DFT results

Calculations on CdBO₂(OH) (space group P2₁/c) with r²SCAN yield a valence-band separation E_v1 − E_v2 of 0.06 eV.
With r2SCAN+rVV10, we obtain for C₁₄H₁₅N₃S (space group P-1) a valence-band separation E_v1 − E_v2 of 0.01 eV.
Calculations on the cesium sodium copper arsenide Cs₃Na₂CuAs₂ (space group P6₃/mmc) with r2SCAN+rVV10 yield a valence-band separation E_v1 − E_v2 of 0.00 eV.
Calculations on the potassium thallium lanthanum fluoride K₂TlLaF₈ (space group P2/m) with r²SCAN yield a valence-band separation E_v1 − E_v2 of 0.05 eV.
Calculations on the silver bismuth tungsten oxide AgBiW₂O₈ (space group I-4) with r²SCAN yield a valence-band separation E_v1 − E_v2 of 0.04 eV.
With r²SCAN, we obtain for ZnMo2O7 (space group P21) a valence-band separation E_v1 − E_v2 of 0.03 eV.
With r2SCAN+rVV10, we obtain for Cs2CuICl6 (space group I4/mmm) a valence-band separation E_v1 − E_v2 of 0.00 eV.
With r²SCAN, we obtain for the gallium titanium oxide Ga₂TiO₅ (space group P2₁) a valence-band separation E_v1 − E_v2 of 0.06 eV.